rhombohedral BaCoFe6O11 (R-3m)
functional: r2SCAN+U
calculated energy band gap: 1.40 eV